Compound  Functional  Remark  Thermodynamic energy threshold E_thr at 0 K [eV]
gas-phase reaction e + SiHClBrI → SiClBrI + H⁺ + 2e  ωB97M-V//ωB97X-D3(BJ)  not checked against measurements  17.18